First-principles data

amorphous ternary oxide containing gallium and zinc in a mole ratio of 2 to 1, O atom (neighbours Ga at 1.83 Å (which has 4 O), Ga at 1.85 Å (4 O), Zn at 1.96 Å (4 O)), pristine structure from quench run 8 by HSE06 ΔSCF on r2SCAN geometries (remark: not checked against measurements; a learned potential made the glass) -> core-electron binding energy shift ΔCEBE of O 1s from the O mean in the defect-free film 0.13 eV
clean Mo(110), band of the Mo-F stretch of F bonded to Mo and W (4 modes per cell) at the reacting site after the step WF6 → WF5* + F*, 1.1 nm² surface cell by rev-vdW-DF2 (remark: not checked against measurements; the product may have lower forms) -> IR intensity per cell with the field normal to the surface 6.2 km/mol
amorphous In-Ga-Zn oxide (In:Ga:Zn = 3:1:1), Ga atom (bonded to 4 O at 1.78 to 1.94 Å), defect-free, quenched sample 5 by HSE06 on r2SCAN geometries (remark: such values missed their lab check; a learned potential made the glass) -> C_Q(⁷¹Ga) 22.5 MHz
amorphous Ga-Zn oxide (Ga:Zn = 5:1), O atom (neighbours Ga at 1.83 Å (which has 4 O), Ga at 1.86 Å (4 O), Ga at 1.99 Å (5 O); 2.38 Å from the defect) at an O vacancy holding one H (charge +1; as H on metal; the missing O was bonded to 3 Ga; nearest metals Ga at 1.7 Å, Ga at 2.3 Å, Ga at 2.5 Å, Ga at 2.9 Å and Ga at 3.3 Å) by r2SCAN (remark: such values missed their lab check; a learned potential made the glass) -> NQCC C_Q for ¹⁷O 5.62 MHz, EFG asymmetry parameter η 0.60
bond scission of adsorbed CH3CNCH3 that gives CH3N* and CH3C* on the Al-terminated (100) surface of NiAl by harmonic transition-state theory on RPBE//rev-vdW-DF2 -> log10 k_fwd (s⁻¹) at 200 °C 5.6, log10 k_fwd (s⁻¹) at 300 °C 7.1, log10 k_fwd (s⁻¹) at 400 °C 8.2, log10(k_rev/s⁻¹) at 300 °C, per site at unit coverages 4.1
near-interface oxygen vacancy in a-Al2O3/a-SiO2, z = 3.2 Å into a-Al2O3 (z = 0 at interface 2), bonding neighbors: 3 Al by HSE06 (remark: one site in one model; a metastable level; not converged with the cell's size; this method missed its lab check; includes rebonding) -> vertical trap level ET − EV(a-Al2O3) for charge +1 → 0 5.26 eV, ionic relaxation energy in charge state 0 after a vertical transition from charge state +1 2.09 eV, vertical trap level ET − EV(a-Al2O3) for charge 0 → +1 0.43 eV, ionic relaxation energy in charge state +1 after a vertical transition from charge state 0 2.75 eV, mass-weighted distortion ΔQ (+1/0) 16.0 amu^½ Å
rock-salt magnesium oxide, Au substitutional on Mg, charge +1, spin 1, about Oh symmetry, nucleus: Mg with 6 O at 2.07 to 2.14 Å, 3.02 Å from the atom with the most spin, mean of 12 alike by PBEsol on HSE06 geometries (remark: the isotropic part lacks core polarization) -> isotropic HFCC of magnesium-25 0.48 MHz, b(²⁵Mg) = (A∥ − a)/2 -0.09 MHz
cubic diamond (carbon), O-vacancy complex (O_C–Va_C), ground-state structure at each charge state q by r2SCAN -> relaxation volume in charge state 0 0.6 Å³, rate of change of formation energy with (001) in-plane biaxial tensile strain at charge 0 -33 meV/%, lowest slope of formation energy vs. tensile strain among defect orientations, uniaxial stress along [110], charge 0 -38 meV/%, dE_f/dε for uniaxial stress ∥ [110] (ε > 0 in tension, q = 0, max. over orientations) 6 meV/%
a free-standing (100) film of 8 cation layers cut from rock salt (Fm-3m) ZnO, 2×2 cell, with 2 HF taken up on each face per 36 Å² cell by PBEsol on r2SCAN+rVV10 geometries (remark: not checked against measurements) -> γ_surf (mean of both faces, relative to the crystal and free HF at 0 K) -0.4 J/m², excess energy over bulk wurtzite (space group P63mc) and isolated HF at 0 K 171.7 meV per cation, parent bulk energy referenced to wurtzite (P63mc) 226.5 meV per cation, ΔE_ads per HF vs. the bare slab (exothermic if negative) -1.272 eV
α-quartz silica (space group P3221, No. 154), C–Li complex (C_O–Li_i), total magnetization (μB): 2 for q = +1, 1 for q = 0, metastable minimum for q = +1 by HISS (remark: the pair isn't bound at some charges; such barriers missed their lab check, and real ones can be far lower) -> classical hole capture barrier at charge 0 from the configuration coordinate diagram 0.18 eV, Marcus barrier height for hole trapping at the defect with charge 0 0.13 eV
bare Rh(111), band of the skeletal bend at CH bonded to two C and Rh (the 2nd highest in wavenumber of 3 such; 2 modes per cell) at the reacting site after the step RuCp2 → Ru(C5H5)* + C5H5*, 1.0 nm² cell by r2SCAN+rVV10 (remark: the product may have lower forms) -> relative contribution of the named vibration to the band 73 %
sapphire (alumina), Si–vacancy complex (Si_Al–Va_Al), C3-symmetric defect with net charge 0 by PBEsol at r2SCAN's lattice -> average Si–O bond length over 3 bonds to the defect Si 1.766 Å
Cl-covered monoclinic HfO2(-111), 9.2 Cl atoms/nm², reaction Hf(OH)3* + Cl* + H2O(g) → Hf(OH)4* + HCl(g) at a top Hf atom (originally bonded to 4 O and 3 Cl), 1.31 nm² supercell by RPBE//r2SCAN+rVV10 (remark: not checked against measurements; a state may be metastable; includes the strain of a crowded layer; may include a rearrangement of the surface) -> ligand uptake energy (negative = exothermic) -0.99 eV
clean C54-TiSi2(001), C atom (in C9H17N2Zr; bonded to 3 H and N; one of 4 alike) of reacted ZrCp(NMe2)3 (split into C9H17N2Zr (on Si and Ti) and C2H6N (on Ti)), coverage 0.64 × 10¹⁴ cm⁻² by r2SCAN on r2SCAN+rVV10 geometries (remark: the thin slab distorts; the surface is metastable, as it has a lower form; other products may be lower) -> atoms-in-molecules (AIM) charge on C in the ground state 0.29 e, Bader atomic charge q(C) in the core-hole final state, hole charge counted -0.82 e, ΔN_Bader of the adsorbate (core-hole state minus ground state, overestimates charge transfer) 0.51, initial-state C 1s CLS range over like atoms (max − min) 0.28 eV
gaseous Sc(CH3CH2O)Cl2 by ωB97X-D3(BJ) -> dipole moment 3.75 D
amorphous ternary oxide containing gallium and zinc in a mole ratio of 1 to 1, O atom (bonded to 3 Ga; to 2 Ga and 1 Zn without the defect; 1.54 Å from the defect) at an O vacancy (charge +2; the missing O was bonded to 2 Ga and 1 Zn; nearest metals Ga at 1.7 Å, Ga at 2.0 Å, Zn at 2.3 Å, Ga at 2.6 Å and Ga at 2.7 Å) by LAK on r2SCAN geometries (remark: such values missed their lab check; a learned potential made the glass) -> NQCC C_Q for ¹⁷O 5.01 MHz
nickel disilicide (NiSi2) (space group Fm-3m, No. 225), randomly distributed substitutional F on Si sites, c = 12.1/100 per lattice site, or 18% relative to Si sites only by r2SCAN on PBEsol geometries (remark: the lattice partly rebuilt itself on relaxing; not fully relaxed) -> approximate relative contribution of nickel to the PDOS at EF 69 %, approximate relative contribution of silicon to the PDOS at EF 26 %, approximate relative contribution of fluorine to the PDOS at EF 4 %
cubic indium oxide, Er substitutional on In, In site with C2 symmetry, charge state +2, free-carrier scattering neglected by HSE06 (partly with r2SCAN force constants) + T-matrix and Boltzmann transport (remark: the same calculation in r2SCAN missed its lab check on dopants that give free carriers; the defect's scattering is probably a little low) -> lattice thermal conductivity κL (300 K, 1e17 defects/cm³) 12.8 W m-1 K-1, phonon thermal conductivity at 300 K and a defect density of 1 × 10¹⁸ cm⁻³ 12.7 W m-1 K-1, lattice thermal conductivity κl (300 K, 1e19 defects/cm³) 12.5 W m-1 K-1, kph (300 K, defect conc. 1e20 cm⁻³) 10.7 W m-1 K-1, phonon heat conductivity for 1 × 10²¹ defects per cubic centimeter at 300 K 6.47 W m-1 K-1
C on O's site with added F near the interface of amorphous HfO2 on amorphous In2O3, 2.3 Å into the amorphous In2O3 from interface 1 by r2SCAN (remark: one site in one model; shallow levels aren't counted; includes a wider rearrangement of the stack) -> charge state stable throughout the band gap of amorphous In2O3 5 e
Zn2SnO4 (P4122):Mo_Zn 6.25%, 1.5×10²¹ cm⁻³, ordered neutral dopants, site CN = 6 (O neighbors), undoped-host lattice (r2SCAN), w/o SOC by HSE06 on r2SCAN geometries (remark: this method missed its lab check) -> rigid-band optical mass m*_opt along c of the undoped crystal at matched electron density 0.449 m0, optical effective mass for E ⊥ c (pure host, rigid bands, equal electron count) 0.457 m0
atomic H adsorbed on Al-terminated RuAl(100) precovered with 2.5 acac per nm², 1.61 nm² cell, acac: acetylacetonate by r2SCAN+rVV10//rev-vdW-DF2 (remark: the same calculation in rev-vdW-DF2 missed its lab check on clean surfaces) -> E_f [reference species: H2(g)] -0.22 eV
wurtzite gallium nitride (space group P63mc, No. 186), interstitial Pt atom, charge +3, spin 1/2, about C1 symmetry, nucleus: Ga with 4 N at 1.82 to 2.08 Å and 1 Pt at 2.40 Å, 2.4 Å from the atom with the most spin by PBEsol on HSE06 geometries (remark: this charge is never the stable one) -> ⁶⁹Ga quadrupole coupling constant -58.5 MHz, site spin magnetisation (Voronoi-cell integration) -0.002 electrons
dissociation of adsorbed SiHCl3 into SiHCl2* and Cl* on Si-terminated MoSi2(112) (tetragonal phase) bearing 8.1 CO per nm², supercell area of 1.24 nm² by optB88-vdW//rev-vdW-DF2 (remark: the same calculation in rev-vdW-DF2 missed its lab check on clean surfaces' barriers; the surface itself rearranges; the layer rearranges into a lower form than its reference; an adsorbed state may be short-lived; the layer has a lower arrangement that the search missed; the barrier may be too high, as the path starts above the reactants' lowest state; counts from the reactant's rearranged layer; the top may be too high, as its layer is in a higher form than the reactant's; may include a further rebuilding of the surface; a lower path, on which other bonds change too, may exist) -> forward activation barrier from the adsorbed reactant 1.52 eV
[Cu(CH2N5)2(OH)(H2O)2]− in water, square pyramidal, doublet, ligand bound by 2 ring N; ligand, in any protonation state: 5-aminotetrazolate by ωB97M-V/SMD//B3LYP-D4 with no outer waters -> Wiberg bond index (WBI) for Cu–N(ligand ring) 0.25, Wiberg index for the copper–hydroxide bond 0.31, lowest Cu–H2O bond order (Wiberg) 0.04, Cu–H₂O Wiberg bond order (highest value) 0.13
regular Ga atom (as a self-trapping site) near the interface of amorphous SiO2 on amorphous InGaZnO4, z = 5.4 Å into a-InGaZnO4 (z = 0 at interface 1), bonding neighbors: 4 O by HSE06 (remark: one site in one model) -> net spin magnetic moment in charge state 0 0.00 Bohr magnetons
InN (P63mc) with Ge on 6.25% of the In sites (2.0×10²¹ cm⁻³), periodic array of neutral dopants, at the undoped r2SCAN lattice, no spin-orbit coupling by HSE06 on r2SCAN geometries (remark: not checked against measurements) -> Fermi level relative to the conduction band minimum 2.166 eV
tantalum nitride (TaN) (space group Fm-3m, No. 225), freestanding 0.44-nm-thick (100)-oriented thin film, 2-atomic-layer film with current flowing along [011] at 300 K by RPBE on rescaled r2SCAN geometries (remark: not checked against measurements) -> width-normalised Sharvin conductance GSh/W 10.3 G₀/nm, area-normalized ballistic conductance 1.80 ×10¹⁵ S/m², ballistic conductance per area normalized to the bulk value 1.11, (σ/τ)/(σ/τ)_bulk at equal constant τ 0.874
4H-silicon carbide, S–Ti complex (S_C–Ti_Si), 4H polytype, charge 0, spin 1, on the quasi-cubic site of C and the quasi-cubic site of Si, about C3v symmetry, nucleus: Si with 4 C at 1.81 to 1.91 Å, 3.17 Å from the atom with the most spin, mean of 6 alike by PBEsol on HSE06 geometries (remark: the isotropic part lacks core polarization) -> isotropic part of the ²⁹Si hyperfine tensor -6.36 MHz, A_dip(²⁹Si) (A∥ = A_iso + 2A_dip) -0.38 MHz
(Mg, Ti) co-doped layered hexagonal AlN with 8.33% Mg and 8.33% Ti on the cation sites, layers held flat, on a wurtzite-phase (0001) template at +2% epitaxial strain, single quasirandom Al40Mg4Ti4N48 supercell by r2SCAN+rVV10 -> effective coordination number around N 4.1, mean bond length of nitrogen atoms 1.896 Å
HfNI3 adsorbed on Hf/N-terminated HfN(100) by RPBE//rev-vdW-DF2 (remark: the same calculation in rev-vdW-DF2 missed its lab check) -> ΔE_form (ref. Hf(s), HI(g), NH3(g), H2(g)) -6.55 eV
pristine (110) facet of In0.5Ga0.5As, recoil ejection of Ga from the surface, recoil of an Ga lying 0.84 Å below the topmost atom (3 Ga-As bonds to the surface) at 50° to the outward normal, random open azimuth, 1.46 nm² supercell at 0 K by r2SCAN molecular dynamics (remark: not checked against measurements) -> estimated residual outward kinetic energy of Ga after escape, for a recoil energy of 11.49 eV 0.11 eV, estimated residual outward kinetic energy of Ga after escape, for a recoil energy of 12.4 eV 0.45 eV, estimated residual outward kinetic energy of Ga after escape, for a recoil energy of 13.21 eV 0.76 eV
CaF2 (space group Fm-3m), La on Ca's site next to a vacancy of F, in its lowest form at each charge by HSE06 (remark: not checked against measurements) -> relaxation volume in charge state 0 13.4 Å³, rate of change of formation energy with (001) in-plane biaxial tensile strain at charge 0 -103 meV/%, lowest slope of formation energy vs. tensile strain among defect orientations, uniaxial stress along [110], charge 0 -31 meV/%, dE_f/dε for uniaxial stress ∥ [110] (ε > 0 in tension, q = 0, max. over orientations) -23 meV/%